DFT results

According to HISS, a missing oxygen atom near the interface of o-Hf0.5Zr0.5O2(100) on a-Al2O3 (0.1 Å into the orthorhombic Hf0.5Zr0.5O2 from interface 2, at a site bonded to 1 Al + 1 Hf + 1 Zr) (remark: one site in one model; the same calculation in HSE06 missed its lab check) has a position of the +2/0 level above the valence-band top of orthorhombic Hf0.5Zr0.5O2 of 5.03 eV.

According to TASK, an O vacancy with added 2 H near the interface of orthorhombic Hf0.5Zr0.5O2(100) on amorphous SiO2 (0.6 Å into the amorphous SiO2 from interface 1) (remark: one site in one model; the passivant doesn't stay bonded at the defect; includes a wider rearrangement of the stack; the same calculation in HSE06 missed its lab check) has a position of the +4/+2 level above the valence-band top of orthorhombic Hf0.5Zr0.5O2 of 2.76 eV.